Simulation summary

According to harmonic transition-state theory on RPBE//rev-vdW-DF2, the reaction Ti(HN(CH3)2)CpN* → TiCpN* + HN(CH3)2* on N/Ti-terminated TiN(100) (remark: a lower minimum than the products' lies just after the saddle) has a log10 of the backward rate constant in s⁻¹ (300 °C, per site at unit coverages) of 2.6.
At the harmonic transition-state theory on RPBE//rev-vdW-DF2 level, the reaction MoF5* + H* → MoF4* + HF* on Mo/N-terminated β-Mo2N(001) (remark: a lower minimum than the products' lies just after the saddle; the path's real top is probably higher; only an estimate, as no saddle converged) shows a log10 of the backward rate constant in s⁻¹ (300 °C, per site at unit coverages) of 9.0.
At the harmonic transition-state theory on optB88-vdW//rev-vdW-DF2 level, the reaction NH* → H* + N* on Al/Ni-terminated NiAl(110) precovered with 7.5 Al(CH3) per nm² (surface cell area 0.94 nm²) (remark: the same calculation in rev-vdW-DF2 missed its lab check on clean surfaces' barriers; the barrier may be too high, as the path starts above the reactants' lowest state; the surface itself rearranges; the layer rearranges into a higher form than its reference, and a lower one may exist) shows a log10 of the backward rate constant in s⁻¹ (300 °C, per site at unit coverages) of -4.5.
According to harmonic transition-state theory on RPBE//rev-vdW-DF2, the reaction Ir(MeCp)(chd)* + O* → Ir(cyclo[C(CH2)CHCHCHCH])(chd)* + OH* on Ir(111) (chd: 1,3-cyclohexadiene) (remark: an adsorbate's ring lies on the surface, and has nearly left its metal) has a log10 of the backward rate constant in s⁻¹ (300 °C, per site at unit coverages) of -7.7.
According to harmonic transition-state theory on RPBE//rev-vdW-DF2, the reaction SiH2Cl2* → SiHCl2* + H* on Si-terminated Mo3Si(110) precovered with 8.9 Si per nm² (1.35 nm² cell) has a log10 of the backward rate constant in s⁻¹ (300 °C, per site at unit coverages) of -0.7 and a log10 of the reaction probability per collision from the gas (300 °C) of -11.6.
According to harmonic transition-state theory on r²SCAN+rVV10//rev-vdW-DF2, the reaction SiH3Cl* → SiH3* + Cl* on Co/Si-terminated CoSi(100) precovered with 4.3 PF3 per nm² (1.17 nm² cell) (remark: the same calculation in rev-vdW-DF2 missed its lab check on clean surfaces' barriers; the slab's lower magnetic state isn't used) has a log10 of the backward rate constant in s⁻¹ (300 °C, per site at unit coverages) of 3.5 and a log10 of the reaction probability per collision from the gas (300 °C, if the layer doesn't block it) of -0.1.
According to harmonic transition-state theory on RPBE//rev-vdW-DF2, bond scission in SiHI2* yielding SiI2* + H* on Si-terminated HfSi(210) (axes chosen so that b < c < a) has a log10 of the backward rate constant in s⁻¹ (300 °C, per site at unit coverages) of 10.3.
According to harmonic transition-state theory on optB88-vdW//rev-vdW-DF2, the reaction TaH2(NH2)Cp2* → TaH(NH2)Cp2* + H* on N-terminated ε-TaN(10-11) (remark: the same calculation in rev-vdW-DF2 missed its lab check on barriers; an adsorbate's ring lies on the surface, and has nearly left its metal; an H atom lies under the surface at this top, so a lower path may exist) has a log10 of the backward rate constant in s⁻¹ (300 °C, per site at unit coverages) of 2.0.
At the harmonic transition-state theory on RPBE//rev-vdW-DF2 level, Si3H8_ads + Cl_ads → SiH3SiH2SiH2_ads + HCl_ads on mixed Ni/Si-terminated NiSi(111) pre-covered with 6.9 Cl per nm² (surface cell area 1.16 nm²) (remark: the surface itself rearranges) shows a log10 of the backward rate constant in s⁻¹ (300 °C, per site at unit coverages) of 0.7.
At the harmonic transition-state theory on r²SCAN+rVV10//rev-vdW-DF2 level, SiI3OCH(CH3)2* → CH3CH(CH3)O* + SiI3* on Si/Ti-terminated Ti5Si3(0001) (remark: the same calculation in rev-vdW-DF2 missed its lab check on barriers; run without spin, with rev-vdW-DF2's change with spin added; the program warned about an electronic state; it probably has a faster way to split; further bonds break past the saddle) shows a log10 of the backward rate constant in s⁻¹ (300 °C, per site at unit coverages) of -12.5 and a log10 of the reaction probability per collision from the gas (300 °C) of 0.0.
At the harmonic transition-state theory on r²SCAN+rVV10//rev-vdW-DF2 level, the step in which adsorbed Co(CH2CHCH2)(CO)3 and adsorbed O react to give adsorbed Co(CH2CHCH2)(CO)2 and adsorbed CO2 on Co(0001) (remark: the same calculation in rev-vdW-DF2 missed its lab check on barriers; its magnetic state may differ from rev-vdW-DF2's; the saddle is only one stage's, and another may be higher; DFT didn't follow the whole path) shows a log10 of the backward rate constant in s⁻¹ (300 °C, per site at unit coverages) of 6.5.
According to harmonic transition-state theory on rev-vdW-DF2, O3* → O2* + O* on Ru(10-15) at a TMM precoverage of 2.2 nm⁻² (1.35 nm² cell, tmm: trimethylenemethane) (remark: this method missed its lab check on clean surfaces' barriers; the layer rearranges into a lower form than its reference; an adsorbed state may be short-lived; it may split as it lands; the layer has a lower arrangement that the search missed; the layer rearranges into a higher form than its reference, and a lower one may exist; the search may have missed a lower arrangement of the layer; the barrier may be far too high, as the top wasn't joined to the reactant; no saddle, as the path falls straight to the products; further bonds break past the saddle) has a log10 of the backward rate constant in s⁻¹ (300 °C, per site at unit coverages) of -21.4.
At the harmonic transition-state theory on rev-vdW-DF2 level, the reaction Al(CH3CH(CH2)CH3)3Cl* + Co(tmeda)Cl* → Co(CH3CH(CH2)CH3)(tmeda)Cl* + Al(CH3CH(CH2)CH3)2Cl* on Al/Co-terminated CoAl(110) (tmeda: tetramethylethylenediamine) (remark: this method missed its lab check on barriers; a bond is so stretched that an adsorbate may be little more than its pieces; only an estimate, as no saddle converged) shows a log10 of the backward rate constant in s⁻¹ (300 °C, per site at unit coverages) of -10.6.
At the harmonic transition-state theory on r²SCAN+rVV10//rev-vdW-DF2 level, the reaction Al(C2H5)3Cl* + ZrCpCl2* → Zr(C2H5)CpCl2* + Al(C2H5)2Cl* on Al-terminated D023-ZrAl3(110) (remark: the same calculation in rev-vdW-DF2 missed its lab check on barriers; a bond is so stretched that an adsorbate may be little more than its pieces; further bonds break past the saddle) shows a log10 of the backward rate constant in s⁻¹ (300 °C, per site at unit coverages) of -1.8.
At the harmonic transition-state theory on rev-vdW-DF2 level, the reaction AlH(CH3)2* → AlH(CH3)* + CH3* on Al/Ir-terminated IrAl(110) precovered with 2.9 CH2CHCH2 per nm² (1.02 nm² cell) (remark: this method missed its lab check on clean surfaces' barriers; a bond is so stretched that an adsorbate may be little more than its pieces; the barrier may be far too high, as the path may not begin at the reactant's lowest pose) shows a log10 of the backward rate constant in s⁻¹ (300 °C, per site at unit coverages) of 0.1.
At the harmonic transition-state theory on r²SCAN+rVV10//rev-vdW-DF2 level, the reaction Si3H8* → SiH3SiH2* + SiH3* on Si-terminated PtSi(011) (axes b < a < c) precovered with 4.4 PF3 per nm² (surface cell area 1.58 nm²) (remark: the same calculation in rev-vdW-DF2 missed its lab check on clean surfaces' barriers; the surface itself rearranges; the layer rearranges into a higher form than its reference, and a lower one may exist; an adsorbed state may be short-lived; the layer rearranges into a lower form than its reference; the layer has a lower arrangement that the search missed; the search may have missed a lower arrangement of the layer; only an estimate, as no saddle converged; may be too fast, as any rise to the separated fragments isn't counted) shows a log10 of the backward rate constant in s⁻¹ (300 °C, per site at unit coverages) of 4.0.